Simulation summary

compound & system & method & Zr–F Wiberg bond index & smallest Wiberg bond order among the Zr–OH2 bonds & maximum zirconium–water bond order (Wiberg) \\
\hline
[ZrF2(H2O)6]2+ in water & dodecahedral, singlet & ωB97M-V/SMD//B3LYP-D4 with no outer waters & 0.73 & 0.30 & 0.36 \\